PBEsol+D3(BJ) predicts that Cu3InO2 [R-3m] has a DOS near EF (about ±0.2 eV) of 0.076 states/eV per atom.

DFT (LDA) gives a (101) film of TiH2 (about 8 Å thick) a DOS near EF (about ±0.2 eV) of 0.581 states/eV per atom.

DFT-PBE gives a (010) slab of VWO4 [Cmmm] (13.7-Å-thick slab) a DOS near EF (about ±0.2 eV) of 0.480 states/eV per atom, an electron spin polarization in an energy window around EF of 49.12 % and a maximum local spin moment of 1.755 μB.

DFT (LDA) gives a freestanding sheet of Sc2SeTe2 [R-3m] (3-layer stack) a DOS near EF (about ±0.2 eV) of 0.125 states/eV per atom.

rev-vdW-DF2 predicts that a freestanding sheet of CrSbS3 [P3m1] (2-layer stack) has a DOS near EF (about ±0.2 eV) of 0.450 states/eV per atom, an electron spin polarization in an energy window around EF of 92.64 % and a maximum local spin moment of 2.891 μB.

DFT-PBE predicts that the (100) surface of NaFeAs [P4/nmm] (7.9 Å film) has a DOS near EF (about ±0.2 eV) of 0.521 states/eV per atom, an electron spin polarization in an energy window around EF of -28.69 % and a maximum local spin moment of 1.978 μB.

vdW-DF-cx predicts that a (10-10) slab of BiLi5 [R32] (9.1-Å-thick slab) has a DOS near EF (about ±0.2 eV) of 0.372 states/eV per atom.

DFT-r2SCAN gives a (10-10) slab of AlZr2N MAX phase (5.6-Å-thick slab) a DOS near EF (about ±0.2 eV) of 0.678 states/eV per atom.

DFT-r2SCAN gives a (010) slab of MoW4 [Fmmm] (4.5-Å-thick slab) (remark: doubtful) a DOS near EF (about ±0.2 eV) of 0.964 states/eV per atom.

DFT-PBEsol gives a (11-20) slab of PtSeTe [P3m1] (5.9-Å-thick slab) a DOS near EF (about ±0.2 eV) of 0.340 states/eV per atom.

DFT-PBE predicts that D03 CoFe3 (remark: doubtful) has a DOS near EF (about ±0.2 eV) of 0.548 states/eV per atom, an average band velocity magnitude at EF of 3.643 10⁵ m/s and an electron spin polarization in an energy window around EF of -6.35 %.

DFT-PBE gives a (010) slab of MoW2GeSi5 [Cm] (6.8-Å-thick slab) a DOS near EF (about ±0.2 eV) of 0.698 states/eV per atom.

WC gives a thin (001)-oriented layer of ScN (~14 Å thick, outermost Sc replaced by Ti) a DOS near EF (about ±0.2 eV) of 0.320 states/eV per atom and a maximum local spin moment of 0.000 μB.

DFT-PBE gives TiTaSi2 [Cmmm] a DOS near EF (about ±0.2 eV) of 0.555 states/eV per atom and an average band velocity magnitude at EF of 4.622 10⁵ m/s.

DFT-r2SCAN gives a thin (110)-oriented layer of CeS (ca. 10 Å thick) (remark: doubtful) a DOS near EF (about ±0.2 eV) of 2.636 states/eV per atom.

DFT-PBEsol predicts that a (0001) slab of α-Bi (19.2-Å-thick slab) (remark: doubtful) has a DOS near EF (about ±0.2 eV) of 0.144 states/eV per atom.